With PET-OMat-S+D3(BJ) (machine-learned potential), we obtain for rhombohedral Be2Cd2HgSe5 in #160 a min. optical phonon freq. at Γ (imag. as negative) of 12.42 1/cm.